At the MACE-MPA-0 (machine-learned potential) level, SrCaLa2Pt (space group P4/mmm) shows an elastic constant C44 of 11.08 GPa, a Poisson's ratio (Hill average) of 0.324, a longitudinal speed of sound in a polycrystal of 3.127 km/s, a transverse speed of sound in a polycrystal of 1.597 km/s and an elastic Debye temperature of 156.8 K.
According to EAM (force field), PtCuAg2 (space group P4mm) (remark: doubtful: it relaxed to a cell whose proportions differ from the given one's by over 8%) has an elastic constant C44 of 57.21 GPa, a Poisson's ratio (Hill average) of 0.343, a longitudinal speed of sound in a polycrystal of 3.775 km/s, a transverse speed of sound in a polycrystal of 1.846 km/s and an elastic Debye temperature of 250.2 K.
According to PET-OMAD-S (machine-learned potential), Cu2TaAg (space group P-6m2) has an elastic constant C44 of 41.37 GPa, a Poisson's ratio (Hill average) of 0.405, a longitudinal speed of sound in a polycrystal of 3.914 km/s, a transverse speed of sound in a polycrystal of 1.562 km/s and an elastic Debye temperature of 215.5 K.
At the PBEsol level, ZnPbRb2F6 (space group Fm-3m) shows an elastic constant C44 of 11.17 GPa, a Poisson's ratio (Hill average) of 0.360, a longitudinal speed of sound in a polycrystal of 3.962 km/s, a transverse speed of sound in a polycrystal of 1.855 km/s and an elastic Debye temperature of 240.2 K.
At the PET-MAD-S 1.6+D3(BJ) (machine-learned potential) level, Ag2Ba2SeTeCl2 (space group P4mm) shows an elastic constant C44 of 21.94 GPa, a Poisson's ratio (Hill average) of 0.299, a longitudinal speed of sound in a polycrystal of 3.260 km/s, a transverse speed of sound in a polycrystal of 1.745 km/s and an elastic Debye temperature of 192.4 K.
At the EAM (force field) level, AgCu3Al2 (space group P3m1) shows an elastic constant C44 of 28.38 GPa, a Poisson's ratio (Hill average) of 0.373, a longitudinal speed of sound in a polycrystal of 4.720 km/s, a transverse speed of sound in a polycrystal of 2.124 km/s and an elastic Debye temperature of 292.2 K.
According to PET-OMAD-S (machine-learned potential), Zr2N (space group P42/mnm) has an elastic constant C44 of 108.6 GPa and a Poisson's ratio (Hill average) of 0.265.
At the PET-OMat-S (machine-learned potential) level, SnInZnBa (space group R3m) shows an elastic constant C44 of 22.49 GPa, a Poisson's ratio (Hill average) of 0.283, a longitudinal speed of sound in a polycrystal of 3.002 km/s, a transverse speed of sound in a polycrystal of 1.653 km/s and an elastic Debye temperature of 174.5 K.
According to PET-MAD-S 1.6 (machine-learned potential), ZnAgAu2Ti2Mg2 (space group P-4m2) has an elastic constant C44 of 55.55 GPa, a Poisson's ratio (Hill average) of 0.354, a longitudinal speed of sound in a polycrystal of 4.037 km/s, a transverse speed of sound in a polycrystal of 1.918 km/s and an elastic Debye temperature of 250.3 K.
At the PBEsol level, GaInS2 (space group R3m) shows an elastic constant C44 of 20.62 GPa, a Poisson's ratio (Hill average) of 0.284, a longitudinal speed of sound in a polycrystal of 4.040 km/s, a transverse speed of sound in a polycrystal of 2.219 km/s and an elastic Debye temperature of 266.8 K.
According to PBEsol, PbLiNO (space group R3m) has an elastic constant C44 of 19.16 GPa, a Poisson's ratio (Hill average) of 0.312, a longitudinal speed of sound in a polycrystal of 3.949 km/s, a transverse speed of sound in a polycrystal of 2.062 km/s and an elastic Debye temperature of 281.5 K.
According to SevenNet-l3i5 (machine-learned potential), Al4AsBi3 (space group R3m) has an elastic constant C44 of 12.03 GPa, a Poisson's ratio (Hill average) of 0.368, a longitudinal speed of sound in a polycrystal of 3.229 km/s, a transverse speed of sound in a polycrystal of 1.476 km/s and an elastic Debye temperature of 157.7 K.
At the MACE-MPA-0+D3(BJ) (machine-learned potential) level, ordered ZnSe0.4Te0.6 (space group R3m) shows an elastic constant C44 of 17.11 GPa, a Poisson's ratio (Hill average) of 0.331, a longitudinal speed of sound in a polycrystal of 3.821 km/s, a transverse speed of sound in a polycrystal of 1.919 km/s and an elastic Debye temperature of 215.6 K.
According to SevenNet-l3i5 (machine-learned potential), ordered SrS0.25Se0.75 (space group P4/mmm) has an elastic constant C44 of 16.56 GPa, a Poisson's ratio (Hill average) of 0.281, a longitudinal speed of sound in a polycrystal of 4.158 km/s, a transverse speed of sound in a polycrystal of 2.294 km/s and an elastic Debye temperature of 243.8 K.
According to PET-OMat-S (machine-learned potential), Ga5ScN6 (space group P-4m2) has an elastic constant C44 of 90.72 GPa, a Poisson's ratio (Hill average) of 0.281, a longitudinal speed of sound in a polycrystal of 7.027 km/s, a transverse speed of sound in a polycrystal of 3.879 km/s and an elastic Debye temperature of 558.5 K.
At the SevenNet-l3i5 (machine-learned potential) level, Mg2TaAlB8 (space group P6/mmm) shows an elastic constant C44 of 8.33 GPa, a Poisson's ratio (Hill average) of 0.332, a longitudinal speed of sound in a polycrystal of 6.681 km/s, a transverse speed of sound in a polycrystal of 3.352 km/s and an elastic Debye temperature of 534.3 K.
At the PET-OMat-S (machine-learned potential) level, InAu2Zr3 (space group P4/mmm) shows an elastic constant C44 of 63.38 GPa, a Poisson's ratio (Hill average) of 0.342, a longitudinal speed of sound in a polycrystal of 3.958 km/s, a transverse speed of sound in a polycrystal of 1.938 km/s and an elastic Debye temperature of 236.3 K.
According to PBEsol, LiGaSi (space group P63/mmc) has an elastic constant C44 of 16.54 GPa, a Poisson's ratio (Hill average) of 0.209, a longitudinal speed of sound in a polycrystal of 5.323 km/s, a transverse speed of sound in a polycrystal of 3.229 km/s and an elastic Debye temperature of 406.0 K.
According to PBEsol, SrMg2SnSi (space group I4mm) has an elastic constant C44 of 21.12 GPa, a Drude plasma energy (mean over directions) of 3.182 eV, a Drude plasma energy (in the basal plane) of 3.186 eV, a Drude plasma energy (along c) of 3.175 eV, a resistivity times mean free path, ρλ (mean over directions) of 27.12 10⁻¹⁶ Ω m² and a resistivity times mean free path, ρλ (in the basal plane) of 27.90 10⁻¹⁶ Ω m².
According to LDA, Ag2Ti (space group P4/nmm) has an elastic constant C44 of 65.67 GPa, a Poisson's ratio (Hill average) of 0.381, a longitudinal speed of sound in a polycrystal of 4.513 km/s, a transverse speed of sound in a polycrystal of 1.977 km/s and an elastic Debye temperature of 263.8 K.
According to MACE-MPA-0 (machine-learned potential), GaAuS2 (space group P42/m) has an elastic constant C44 of 4.53 GPa, a Poisson's ratio (Hill average) of 0.187, a longitudinal speed of sound in a polycrystal of 1.974 km/s, a transverse speed of sound in a polycrystal of 1.225 km/s and an elastic Debye temperature of 128.3 K.
At the PET-OMat-S (machine-learned potential) level, AlCuTa (space group P4/nmm) shows an elastic constant C44 of 40.87 GPa and a Poisson's ratio (Hill average) of 0.404.
At the SevenNet-l3i5 (machine-learned potential) level, ZnAgCd2Ba (space group I4mm) shows an elastic constant C44 of 14.70 GPa, a Poisson's ratio (Hill average) of 0.373, a longitudinal speed of sound in a polycrystal of 2.771 km/s, a transverse speed of sound in a polycrystal of 1.245 km/s and an elastic Debye temperature of 140.1 K.
According to PET-MAD-S 1.6 (machine-learned potential), Ag2Sr2SeTeF2 (space group P4mm) has an elastic constant C44 of 29.64 GPa, a Poisson's ratio (Hill average) of 0.306, a longitudinal speed of sound in a polycrystal of 3.784 km/s, a transverse speed of sound in a polycrystal of 1.999 km/s and an elastic Debye temperature of 239.1 K.
At the PET-OMAD-S (machine-learned potential) level, TlRbO2 (space group R3m) shows an elastic constant C44 of 17.25 GPa, a Poisson's ratio (Hill average) of 0.348, a longitudinal speed of sound in a polycrystal of 3.710 km/s, a transverse speed of sound in a polycrystal of 1.791 km/s and an elastic Debye temperature of 234.3 K.
At the PBEsol level, copper selenophosphate (Cu3PSe4) (space group I-42m) shows an elastic constant C44 of 39.33 GPa, a Poisson's ratio (Hill average) of 0.334, a longitudinal speed of sound in a polycrystal of 4.514 km/s, a transverse speed of sound in a polycrystal of 2.252 km/s and an elastic Debye temperature of 276.3 K.
At the SevenNet-0 (machine-learned potential) level, ScZrO (space group P4/nmm) shows an elastic constant C44 of 48.11 GPa, a Poisson's ratio (Hill average) of 0.387, a longitudinal speed of sound in a polycrystal of 5.581 km/s, a transverse speed of sound in a polycrystal of 2.401 km/s and an elastic Debye temperature of 324.1 K.
At the PET-OMat-S (machine-learned potential) level, RuTi2Mg3 (space group P4/mmm) shows an elastic constant C44 of 36.76 GPa, a Poisson's ratio (Hill average) of 0.319, a longitudinal speed of sound in a polycrystal of 5.039 km/s, a transverse speed of sound in a polycrystal of 2.596 km/s and an elastic Debye temperature of 324.8 K.
At the PET-OMat-S (machine-learned potential) level, ZrSc7Sn4 (space group I-42m) shows an elastic constant C44 of 28.46 GPa, a Poisson's ratio (Hill average) of 0.279, a longitudinal speed of sound in a polycrystal of 4.710 km/s, a transverse speed of sound in a polycrystal of 2.610 km/s and an elastic Debye temperature of 300.2 K.
At the PBEsol level, ordered In0.2Ga0.6Al0.2Sb (space group R3m) shows an elastic constant C44 of 24.37 GPa, a Poisson's ratio (Hill average) of 0.271, a Vickers hardness (empirical estimate) of 4.032 GPa, a longitudinal speed of sound in a polycrystal of 3.993 km/s, a transverse speed of sound in a polycrystal of 2.237 km/s and an elastic Debye temperature of 238.9 K.
At the MACE-MPA-0 (machine-learned potential) level, CuTi2As4 (space group P-4m2) shows an elastic constant C44 of 59.52 GPa, a Poisson's ratio (Hill average) of 0.296, a longitudinal speed of sound in a polycrystal of 5.093 km/s, a transverse speed of sound in a polycrystal of 2.739 km/s and an elastic Debye temperature of 355.8 K.
At the PET-OMat-S (machine-learned potential) level, TaTiCN (space group P31m) shows an elastic constant C44 of 113.2 GPa, a Poisson's ratio (Hill average) of 0.289, a longitudinal speed of sound in a polycrystal of 6.377 km/s, a transverse speed of sound in a polycrystal of 3.474 km/s and an elastic Debye temperature of 511.1 K.